orthorhombic AlMg₂B₆ in Pbam, #55 / r2SCAN / E_f: -0.17 eV atom⁻¹
triclinic C₁₆H₁₈Cl₂N₄ in P1̄, #2 / r2SCAN+rVV10 / E_f: -0.05 eV atom⁻¹
tetragonal BiCaNa₂H in P4/mmm, #123 / r2SCAN / E_f: -0.64 eV atom⁻¹
orthorhombic SnVSb in Fddd, #70 / r2SCAN / E_f: -0.09 eV atom⁻¹
monoclinic PtPd₅Se₁₂ in C2/m, #12 / r2SCAN+rVV10 / E_f: -0.33 eV atom⁻¹
orthorhombic Pu₂CuRbS₄ in Cmcm, #63 / r2SCAN / E_f: -1.76 eV atom⁻¹
cubic IrNiZrHf in F4̄3m, #216 / r2SCAN / E_f: -0.68 eV atom⁻¹
orthorhombic Ce₂LiN₃ in Immm, #71 / r2SCAN / E_f: -1.38 eV atom⁻¹
triclinic Na₂KP₃O₉ in P1̄, #2 / r2SCAN / E_f: -2.42 eV atom⁻¹
kagome metal Bi₅Ti₃Cs / r2SCAN+rVV10 / E_f: -0.39 eV atom⁻¹
orthorhombic IrMnCuS₄ in Imma, #74 / r2SCAN / E_f: -0.66 eV atom⁻¹
La2Mg3Ag4 in Cmce / r2SCAN / E_f: -0.20 eV atom⁻¹
monoclinic ThBaI₆ in Cc, #9 / r2SCAN+rVV10 / E_f: -1.61 eV atom⁻¹
orthorhombic Pd₂CoS₄ in Imma, #74 / r2SCAN / E_f: -0.40 eV atom⁻¹
rhombohedral V₃Zn₂O₈ in R3̄m, #166 / r2SCAN+U / E_f: -2.18 eV atom⁻¹
tetragonal Rh₅Y₄La in P4/mmm, #123 / r2SCAN / E_f: -0.82 eV atom⁻¹
orthorhombic Pu₂F₅ in Ibam, #72 / r2SCAN+U / E_f: -4.01 eV atom⁻¹
monoclinic CH₃NH₃InCl₃ in Pm, #6 / r2SCAN+rVV10 / E_f: -0.67 eV atom⁻¹
orthorhombic AgCaSi in Imm2, #44 / r2SCAN / E_f: -0.44 eV atom⁻¹
tetragonal Ag₂YCa in P4/mmm, #123 / r2SCAN / E_f: -0.30 eV atom⁻¹
tetragonal ordered Na₀.₅Li₀.₅AgI₂ in I4̄, #82 / r2SCAN+rVV10 / E_f: -0.79 eV atom⁻¹
tetragonal AgPd₉Ni₂ in P4/mmm, #123 / r2SCAN / E_f: 0.00 eV atom⁻¹
orthorhombic Zn₆PdIr in Pmm2, #25 / r2SCAN / E_f: -0.31 eV atom⁻¹
tetragonal Zn₃Ni₄Si in P4/mmm, #123 / r2SCAN / E_f: -0.32 eV atom⁻¹
triclinic NpBr₄Cl₂ in P1̄, #2 / r2SCAN+rVV10 / E_f: -1.28 eV atom⁻¹
monoclinic ordered PdSn₀.₇₅Ge₀.₂₅ in Pm, #6 / r2SCAN / E_f: -0.47 eV atom⁻¹
tetragonal ZnPt₆V in P4/mmm, #123 / r2SCAN / E_f: -0.49 eV atom⁻¹
LaIr2Si2 in I4/mmm / r2SCAN / E_f: -1.12 eV atom⁻¹
triclinic PdAg₂SrCl₆ in P1, #1 / r2SCAN+rVV10 / E_f: -1.30 eV atom⁻¹
rhombohedral MoAg₆F₁₂ in R3̄, #148 / r2SCAN / E_f: -1.66 eV atom⁻¹
triclinic C₇H₁₅BF₃N₃O₃S in P1̄, #2 / r2SCAN+rVV10 / E_f: -0.51 eV atom⁻¹
KI4Br in P-1 / r2SCAN+rVV10 / E_f: -0.59 eV atom⁻¹